## Mn5ZnGa4 (#123)
TASK results
density of states within about 0.4 eV of the Fermi level: 0.478 states/eV per atom
spin polarisation near the Fermi level: -36.92 %
largest spin moment on one atom: 3.593 μB

## Ir3Ni (#47), neutral antisite nickel on the iridium sublattice (NiIr) (next to 10 Ir and 2 Ni), periodic cell with 32 atoms
r²SCAN+SOC results
density of states within about 0.4 eV of the Fermi level: 1.156 states/eV per atom